Compound & Symmetry & System & Functional & Result & experiment \\
\hline
Mg$_3$Zn$_3$S$_4$Se$_2$ & P3m1 & - & PBEsol & elastic stiffness constant C$_{13}$ 42.08 GPa; elastic stiffness constant C$_{33}$ 110.2 GPa; elastic stiffness constant C$_{44}$ 16.18 GPa; Poisson's ratio (Hill) 0.348; isotropic aggregate V$_P$ 5.098 km/s; transverse sound velocity v$_t$ of the polycrystalline aggregate 2.462 km/s & - \\
KIrO$_2$ (potassium iridium oxide) & P-3m1 & - & GAM & elastic stiffness constant C$_{13}$ 30.28 GPa; elastic stiffness constant C$_{33}$ 211.9 GPa; elastic stiffness constant C$_{44}$ 20.10 GPa; Poisson's ratio (Hill) 0.299; isotropic aggregate V$_P$ 4.607 km/s; transverse sound velocity v$_t$ of the polycrystalline aggregate 2.465 km/s & - \\
intermetallic CrMnCo$_4$Al$_2$ & P4/mmm & - & r2SCAN & elastic stiffness constant C$_{13}$ 159.1 GPa; elastic stiffness constant C$_{33}$ 291.6 GPa; elastic stiffness constant C$_{44}$ 166.2 GPa; maximum local spin moment 3.057 μ_B; m$_L$ (most magnetic element) 0.013 μ_B; Poisson's ratio (Hill) 0.267 & - \\
GdPt$_3$Ge (gadolinium platinum germanide) & P4mm & - & HSE06 & elastic stiffness constant C$_{13}$ 90.60 GPa; elastic stiffness constant C$_{33}$ 217.2 GPa; elastic stiffness constant C$_{44}$ 43.58 GPa; maximum local spin moment 7.084 μ_B; Poisson's ratio (Hill) 0.311; isotropic aggregate V$_P$ 3.830 km/s & - \\
Ta5WCo4 & P4/mmm & on the lattice of Ta5WMo4 & r2SCAN & elastic stiffness constant C$_{13}$ 91.79 GPa; elastic stiffness constant C$_{33}$ 215.1 GPa; elastic stiffness constant C$_{44}$ 53.50 GPa; maximum local spin moment 1.785 μ_B; Poisson's ratio (Hill) 0.317; isotropic aggregate V$_P$ 4.034 km/s & - \\
CdSnCl$_6$ (cadmium tin chloride) & P312 & - & r2SCAN & elastic stiffness constant C$_{13}$ 25.32 GPa; elastic stiffness constant C$_{33}$ 64.81 GPa; elastic stiffness constant C$_{44}$ 15.23 GPa; Poisson's ratio (Hill) 0.310; isotropic aggregate V$_P$ 3.894 km/s; transverse sound velocity v$_t$ of the polycrystalline aggregate 2.045 km/s & - \\
S & I4/mmm & - & HSE06+D3(BJ) & elastic stiffness constant C$_{13}$ -0.11 GPa; elastic stiffness constant C$_{33}$ 34.82 GPa; elastic stiffness constant C$_{44}$ 6.60 GPa; Poisson's ratio (Hill) 0.281 & S (amorphous, glassy): Poisson's ratio 0.379 (273 K) \\
MnTiSb$_2$ (manganese titanium antimonide) & P-3m1 & - & HSE06 & elastic stiffness constant C$_{13}$ 48.67 GPa; elastic stiffness constant C$_{33}$ 108.7 GPa; elastic stiffness constant C$_{44}$ 64.23 GPa; maximum local spin moment 4.354 μ_B; Poisson's ratio (Hill) 0.247; isotropic aggregate V$_P$ 4.404 km/s & - \\
LiIn2AsS2 & I-4m2 & - & PBEsol & elastic stiffness constant C$_{13}$ 34.09 GPa; elastic stiffness constant C$_{33}$ 45.19 GPa; elastic stiffness constant C$_{44}$ 25.47 GPa; Poisson's ratio (Hill) 0.302; isotropic aggregate V$_P$ 4.015 km/s; transverse sound velocity v$_t$ of the polycrystalline aggregate 2.137 km/s & - \\
intermetallic PtRu & R-3m & - & PBEsol & elastic stiffness constant C$_{13}$ 186.8 GPa; elastic stiffness constant C$_{33}$ 590.6 GPa; elastic stiffness constant C$_{44}$ 172.3 GPa; Poisson's ratio (Hill) 0.284; isotropic aggregate V$_P$ 5.549 km/s; transverse sound velocity v$_t$ of the polycrystalline aggregate 3.050 km/s & - \\
K$_2$CdSnBr$_6$ (potassium cadmium tin bromide) & R3 & - & AM05 & elastic stiffness constant C$_{13}$ 16.85 GPa; elastic stiffness constant C$_{33}$ 22.88 GPa; elastic stiffness constant C$_{44}$ 7.36 GPa; Poisson's ratio (Hill) 0.362; isotropic aggregate V$_P$ 2.840 km/s; transverse sound velocity v$_t$ of the polycrystalline aggregate 1.320 km/s & - \\
InAl$_4$P$_4$As & I-4 & - & r2SCAN & elastic stiffness constant C$_{13}$ 62.39 GPa; elastic stiffness constant C$_{33}$ 125.9 GPa; elastic stiffness constant C$_{44}$ 61.20 GPa; Poisson's ratio (Hill) 0.263; Vickers hardness H$_V$ from an empirical formula 7.088 GPa; isotropic aggregate V$_P$ 6.753 km/s & - \\
Mn$_2$FeNi$_2$CoAl$_2$ & P-4m2 & - & PBEsol & elastic stiffness constant C$_{13}$ 161.8 GPa; elastic stiffness constant C$_{33}$ 262.0 GPa; elastic stiffness constant C$_{44}$ 150.3 GPa; maximum local spin moment 2.900 μ_B; Poisson's ratio (Hill) 0.287; isotropic aggregate V$_P$ 6.728 km/s & - \\
Mn$_2$IrRh$_2$PtAl$_2$ & P-4m2 & - & r2SCAN & elastic stiffness constant C$_{13}$ 151.8 GPa; elastic stiffness constant C$_{33}$ 319.6 GPa; elastic stiffness constant C$_{44}$ 124.9 GPa; maximum local spin moment 3.911 μ_B; Poisson's ratio (Hill) 0.282; isotropic aggregate V$_P$ 5.549 km/s & - \\
TaV$_3$O$_8$ (tantalum vanadium oxide) & R-3 & same cell size and shape as TaIr$_3$O$_8$ & PBEsol & elastic stiffness constant C$_{13}$ 182.6 GPa; elastic stiffness constant C$_{33}$ 234.4 GPa; elastic stiffness constant C$_{44}$ 104.0 GPa; maximum local spin moment 1.197 μ_B; Poisson's ratio (Hill) 0.330; isotropic aggregate V$_P$ 7.059 km/s & - \\
Cd$_2$Zn$_4$S$_3$Se$_3$ & P3m1 & - & PBEsol & elastic stiffness constant C$_{13}$ 42.47 GPa; elastic stiffness constant C$_{33}$ 123.8 GPa; elastic stiffness constant C$_{44}$ 20.37 GPa; Poisson's ratio (Hill) 0.331; isotropic aggregate V$_P$ 4.385 km/s; transverse sound velocity v$_t$ of the polycrystalline aggregate 2.203 km/s & - \\